Simulation summary

Ba5V5O14 (space group C2/m, #12) by r²SCAN+U => effective DOS N_v (T = 300 K) 5.9e+19 per cm³, VB1–VB2 splitting in the spin channel of the VBM 0.13 eV, E_VBM − E_VBM(opposite spin) 2.21 eV
HfFeB4 (space group Cmmm, #65) by DFT (r2SCAN) => per-atom electron population of the occupied Hf(5d) states 2.9, occupied Hf 5d band center relative to the Fermi level -4.71 eV, per-atom electron population of the occupied Fe(3d) states 6.8, occupied Fe 3d band center relative to the Fermi level -2.56 eV, per-atom electron population of the occupied B(2p) states 2.6, occupied B 2p band center relative to the Fermi level -5.72 eV
Ni2PdCu (space group P4/mmm, #123) by DFT (r2SCAN) => lightness in the CIE L*a*b* color space 84, CIELAB a* 0.00, CIELAB b* 5, chroma C* 5
Na4PoSe (space group P4/mmm, #123) by r²SCAN+rVV10 shifted to the HSE06 gap => refractive index at 589 nm (E ⊥ c) 2.28, refractive index n_c at 589 nm 2.27
Sc4OsCl4 (space group C2/c, #15) by DFT (r2SCAN) => formation energy relative to the convex hull 0.0 meV/atom, cohesion energy 4.97 eV atom⁻¹, ρ 4.30 g/cc, formation enthalpy with spin-orbit coupling -1.702 eV atom⁻¹
K3NaAm2O6 (space group C2/c, #15) by DFT (r2SCAN) => Am spin moment magnitude (with SOC) 4.47 μB, net spin magnetisation including spin-orbit coupling 9.68 μB per formula unit
PbTi(PO4)2 (space group C2/c) by DFT (r2SCAN) => rate of change of the band gap with pressure -12.7 meV/GPa, calculated band-gap deformation potential dE_g/d ln V 0.72 eV, calculated derivative of the smallest direct gap with respect to ln V 0.50 eV, inverse volume compressibility 57.1 GPa
Ni3Cu2Ga8 (space group Cmmm, #65) by DFT (r2SCAN) => Ni 3d projected DOS at the Fermi level (states/eV per Ni atom) 0.49, Cu 3d projected DOS at the Fermi level (states/eV per Cu atom) 0.089, Ga 4s projected DOS at the Fermi level (states/eV per Ga atom) 0.064, Ga 4p projected DOS at the Fermi level (states/eV per Ga atom) 0.27